Simulation summary

| Formula | System | Method | Remark | Site-averaged Ta polar displacement δa [Å] | b component of the average Ta polar displacement [Å] | Average polar shift of Ta in the c direction [Å] |
|---|---|---|---|---|---|---|
| KTaO3 (perovskite) | orthorhombic Amm2 film, (001) epitaxy, isotropic in-plane strain +3%, pseudocubic b ≥ a | GGA-PBEsol | not checked against measurements | 0.136 | 0.136 | 0.000 |